First-principles data

| crystal | space group | case | functional | ΔE_f [eV atom⁻¹] |
|---|---|---|---|---|
| BaAlSn | P3m1 | - | r2SCAN meta-GGA | -0.56 |
| Si3H2(NH2)NCl6 | P1, triclinic | - | r2SCAN+D4 | -1.01 |
| Pt2SeS | P-4m2 | - | r2SCAN+rVV10 | -0.41 |
| Li2ZnGeO4 | Pmn21, orthorhombic | - | r2SCAN meta-GGA | -2.04 |
| Mn2Fe(CN)6 | P-31m, trigonal | - | r2SCAN meta-GGA | 0.01 |
| ThMn2C2 | P-3m1 | - | r2SCAN meta-GGA | -0.17 |
| BaMgSi | P4/nmm, tetragonal | - | r2SCAN meta-GGA | -0.48 |
| InIrS3 | R-3, rhombohedral | NM calculation | r2SCAN meta-GGA | -0.59 |
| Mn5Ge2P | Cmcm | - | r2SCAN meta-GGA | -0.27 |
| RhSCl | R3m, rhombohedral | - | r2SCAN+rVV10 | -0.79 |
| Sc3MgRu2 | P4/mmm, tetragonal | - | r2SCAN meta-GGA | -0.49 |
| LiRuRhSb | P4/nmm | - | r2SCAN meta-GGA | -0.42 |